Simulation summary

When protonation of adsorbed acac by H2O* to form Hacac* and OH* on Rh(211) (Hacac: acetylacetone (enol), acac: acetylacetonate) is calculated with harmonic transition-state theory on r²SCAN+rVV10//rev-vdW-DF2 (remark: the same calculation in rev-vdW-DF2 missed its lab check on barriers; the slab's lower magnetic state isn't used), the log10 of the forward rate constant in site⁻¹ s⁻¹ at 200 °C and unit coverages is 9.2, the log10 of the forward rate constant in site⁻¹ s⁻¹ at 300 °C and unit coverages is 9.6, the log10 of the forward rate constant in site⁻¹ s⁻¹ at 400 °C and unit coverages is 9.9 and the log10 kb (s⁻¹ per site, unit coverages) at 300 °C is 9.3.
We ran harmonic transition-state theory on optB88-vdW//rev-vdW-DF2 on CCHCCCH(C)O(a) → CCHCC(a) + CCHO(a) on the ruthenium (10-15) surface (remark: the same calculation in rev-vdW-DF2 missed its lab check on barriers) and found that its log10 of the forward rate coefficient in s⁻¹ at 200 °C is 8.4, its log10 of the forward rate coefficient in s⁻¹ at 300 °C is 9.3, its log10 of the forward rate coefficient in s⁻¹ at 400 °C is 10.0 and its log10 kb (s⁻¹ per site, unit coverages) at 300 °C is -1.7.
When the step with initial state cyclo[CCCH(O)CHCH]* and final state CHCHCCCHO* on Mo (321) is calculated with harmonic transition-state theory on RPBE//rev-vdW-DF2, the log10 of the forward rate coefficient in s⁻¹ at 200 °C is 8.9, the log10 of the forward rate coefficient in s⁻¹ at 300 °C is 9.7, the log10 of the forward rate coefficient in s⁻¹ at 400 °C is 10.2 and the base-10 logarithm of the reverse reaction rate constant in s⁻¹ at 300 °C is 5.8.
When the reaction (MeCp)* → cyclo[C(CH2)CHCHCHCH]* + H* on Ir(111) is calculated with harmonic transition-state theory on r²SCAN+rVV10//rev-vdW-DF2 (remark: the same calculation in rev-vdW-DF2 missed its lab check on barriers), the log10 of the forward rate coefficient in s⁻¹ at 200 °C is 9.9, the log10 of the forward rate coefficient in s⁻¹ at 300 °C is 10.5, the log10 of the forward rate coefficient in s⁻¹ at 400 °C is 11.0 and the log10 kb (s⁻¹ per site, unit coverages) at 300 °C is 4.1.
When I loss from TaI3* to give TaI2* and I* on the N-terminated (10-11) facet of epsilon-TaN is calculated with harmonic transition-state theory on RPBE//rev-vdW-DF2, the log10 of the forward rate coefficient in s⁻¹ at 200 °C is 11.9, the log10 of the forward rate coefficient in s⁻¹ at 300 °C is 12.0, the log10 of the forward rate coefficient in s⁻¹ at 400 °C is 12.0 and the log10 kb (s⁻¹ per site, unit coverages) at 300 °C is 9.9.
We ran harmonic transition-state theory on rev-vdW-DF2 on the reaction SiHOCH(CH2N(CH3)2)(CH3)* → SiOCH(CH2N(CH3)2)(CH3)* + H* on Cu(111) (remark: this method missed its lab check on barriers; a lower path, on which other bonds change too, may exist) and found that its log10 of the forward rate coefficient in s⁻¹ at 200 °C is 7.7, its log10 of the forward rate coefficient in s⁻¹ at 300 °C is 8.7, its log10 of the forward rate coefficient in s⁻¹ at 400 °C is 9.3 and its log10 kb (s⁻¹ per site, unit coverages) at 300 °C is 10.1.
When loss of one Br atom from adsorbed SiBr3I to the surface, forming SiBr2I* and Br*, on Si-terminated MoSi2(112) in the tetragonal phase is calculated with harmonic transition-state theory on optB88-vdW//rev-vdW-DF2 (remark: the same calculation in rev-vdW-DF2 missed its lab check on barriers; an adsorbate has partly split), the log10 of the forward rate coefficient in s⁻¹ at 200 °C is 11.3, the log10 of the forward rate coefficient in s⁻¹ at 300 °C is 11.5 and the log10 of the forward rate coefficient in s⁻¹ at 400 °C is 11.6.
We ran harmonic transition-state theory on rev-vdW-DF2 on the dissociation step *CNH2 → *NH2 + *C on the Al-terminated (110) facet of Al3Ta (remark: this method missed its lab check on barriers) and found that its log10 of the forward rate coefficient in s⁻¹ at 200 °C is 5.5, its log10 of the forward rate coefficient in s⁻¹ at 300 °C is 6.9 and its log10 of the forward rate coefficient in s⁻¹ at 400 °C is 7.9.
We ran harmonic transition-state theory on r²SCAN+rVV10//rev-vdW-DF2 on the elementary step HCHO* → HCO* + H* at the Co/Si-terminated (110) surface of CoSi2 (remark: the same calculation in rev-vdW-DF2 missed its lab check on barriers) and found that its log10 of the forward rate coefficient in s⁻¹ at 200 °C is 5.3, its log10 of the forward rate coefficient in s⁻¹ at 300 °C is 6.7, its log10 of the forward rate coefficient in s⁻¹ at 400 °C is 7.6, its log10 kb (s⁻¹ per site, unit coverages) at 300 °C is 10.6 and its log10 of the reactive sticking probability at 300 °C is 0.0.
We ran harmonic transition-state theory on rev-vdW-DF2 on MoN(CO)2* dissociation to Mo(CO)2* and N* on β-Mo2N(001) (Mo/N termination) (remark: this method missed its lab check on barriers; the barrier may be far too high, as the path may not begin at the reactant's lowest pose) and found that its log10 of the forward rate coefficient in s⁻¹ at 200 °C is 4.8, its log10 of the forward rate coefficient in s⁻¹ at 300 °C is 6.3 and its log10 of the forward rate coefficient in s⁻¹ at 400 °C is 7.2.